DFT results

GGA-PBEsol run on triclinic MoW2Si5Ge (No. 1) (remark: doubtful: it includes the strain energy of another functional's geometry) finished: energy relative to the composition-weighted average of W2MoSi6 and W2MoGe6 in their C222 forms = 15.60 meV atom⁻¹
PBE+D3(BJ) run on trigonal W4S3Se5 (No. 156), neutral V_W center (site 2 of 4), 36-atom cell finished: average outward breathing displacement of the defect's nearest neighbours = -0.011 Å, largest displacement of a host atom = 0.126 Å
PBE+D3(BJ) run on rhombohedral Bi2SSeTe (No. 160), ultrathin sheet, 1 layer finished: average nearest-neighbor distance ⟨dNN⟩ = 2.940 Å, z_max − z_min of the atomic positions = 6.960 Å, lattice parameter along the a axis = 4.151 Å
GGA-PBEsol run on monoclinic Al2GaIn3Sb6 (No. 8), neutral V_Sb center (site 6 of 6), 36-atom cell, from the pure elements (remark: doubtful) finished: defect formation energy = 2.75 eV